BN (F-43m), interstitial Zn, charge +2; PBEsol (partly with r2SCAN force constants) + T-matrix (remark: not checked against measurements; the defect's scattering is probably a little low; a charged defect's resonance can depend on the cell's size; from a small supercell, whose images affect the defect strongly); minimum resonant phonon-scattering frequency, sharp or broad, from the phase shifts δ(ω) 4.8 THz
4H-SiC (P63mc), Be on C's site, 4H polytype, quasi-cubic (k) C site, charge -2; r2SCAN + T-matrix (remark: not checked against measurements; the defect's scattering is probably a little low; a charged defect's resonance can depend on the cell's size; the change in the bonds probably reaches beyond the atoms calculated); minimum resonant phonon-scattering frequency, sharp or broad, from the phase shifts δ(ω) 8.4 THz